DFT results

We ran r2SCAN+rVV10 on orthorhombic Ba<sub>2</sub>As<sub>2</sub>Se<sub>5</sub> [Ima2] and found that its closest As–Se contact distance is 2.36 angstrom and its closest Ba–Se contact distance is 3.26 angstrom. When orthorhombic ThPN<sub>3</sub> [Cmcm] is calculated with DFT (r2SCAN), the closest P–N contact distance is 1.60 angstrom and the closest Th–N contact distance is 2.39 angstrom. We ran DFT (r2SCAN) on Fe2Ni6Ge [C2/m] and found that its closest Fe–Ni contact distance is 2.38 angstrom and its closest Ni–Ge contact distance is 2.45 angstrom. When tetragonal iron phosphate [I-4] is calculated with r2SCAN+U, the closest P–O contact distance is 1.53 angstrom and the closest Fe–O contact distance is 1.87 angstrom. When triclinic Ag<sub>5</sub>Br<sub>7</sub> [P-1] is calculated with r2SCAN+rVV10, the closest Ag–Br contact distance is 2.66 angstrom. We ran DFT (r2SCAN) on monoclinic Tl<sub>2</sub>Ag(CO<sub>3</sub>)<sub>2</sub> [C2/m] and found that its closest C–O contact distance is 1.25 angstrom, its closest Ag–O contact distance is 2.15 angstrom and its closest Tl–O contact distance is 2.80 angstrom. We ran DFT (r2SCAN) on monoclinic Ca<sub>3</sub>AlSi<sub>3</sub> [C2/m] and found that its minimum Si–Si interatomic distance is 2.44 angstrom, its closest Al–Si contact distance is 2.51 angstrom and its closest Ca–Si contact distance is 2.91 angstrom. When orthorhombic UFeB<sub>4</sub> [Pbam] is calculated with DFT (r2SCAN), the minimum B–B interatomic distance is 1.69 angstrom, the closest Fe–B contact distance is 2.22 angstrom and the closest U–B contact distance is 2.59 angstrom. When CsRbSn2Bi2 [P3m1] is calculated with r2SCAN+rVV10, the closest Sn–Bi contact distance is 3.00 angstrom, the closest Rb–Bi contact distance is 3.70 angstrom and the closest Cs–Bi contact distance is 3.84 angstrom. When orthorhombic La<sub>2</sub>CuGa<sub>3</sub> [Pmm2] is calculated with DFT (r2SCAN), the closest Cu–Ga contact distance is 2.45 angstrom, the minimum Ga–Ga interatomic distance is 2.51 angstrom and the closest La–Ga contact distance is 3.28 angstrom. We ran DFT (r2SCAN) on hexagonal CaFe<sub>2</sub>Ga<sub>9</sub> [P6/mmm] and found that its closest Fe–Ga contact distance is 2.30 angstrom and its closest Ca–Ga contact distance is 3.35 angstrom. When rhombohedral YSc<sub>3</sub>Fe<sub>8</sub> [R3m] is calculated with DFT (r2SCAN), the minimum Fe–Fe interatomic distance is 2.49 angstrom, the closest Sc–Fe contact distance is 2.89 angstrom and the closest Y–Fe contact distance is 2.96 angstrom. We ran DFT (r2SCAN) on Eu2Os3B5 [C2] and found that its minimum B–B interatomic distance is 1.67 angstrom, its closest Os–B contact distance is 1.97 angstrom and its closest Eu–B contact distance is 2.71 angstrom. When triclinic K<sub>2</sub>UBrCl<sub>6</sub> [P1] is calculated with r2SCAN+U, the closest U–Cl contact distance is 2.51 angstrom and the closest K–Br contact distance is 3.09 angstrom. We ran r2SCAN+rVV10 on monoclinic C<sub>13</sub>H<sub>11</sub>N [P2<sub>1</sub>] and found that its closest H–N contact distance is 1.01 angstrom, its closest C–H contact distance is 1.08 angstrom, its minimum C–C interatomic distance is 1.39 angstrom and its closest C–N contact distance is 1.39 angstrom. When cubic CsK<sub>2</sub>Bi [Fm-3m] is calculated with r2SCAN+rVV10, the closest Cs–K contact distance is 3.76 angstrom and the closest K–Bi contact distance is 3.76 angstrom.